First-principles data

Task: estimate the r2SCAN result for SrCmIO6 (space group P-31c, #163).
Answer: average Bader volume of Sr 18.1 Å³, mean atomic basin volume of curium from Bader analysis 18.7 Å³, average Bader volume of I 8.4 Å³ and average Bader volume of O 15.9 Å³

Task: estimate the r2SCAN result for GaIr6Ru (space group P4/mmm, #123).
Answer: EFG tensor eigenvalue Vzz for Ru -1.36 ×10²¹ V/m², ηQ(Ru) 0.00, Ru quadrupolar coupling constant CQ (absolute value) 15.1 MHz, highest ν_NQR(Ru) 4.54 MHz, EFG tensor eigenvalue Vzz for Ga 0.25 ×10²¹ V/m² and ηQ(Ga) 0.00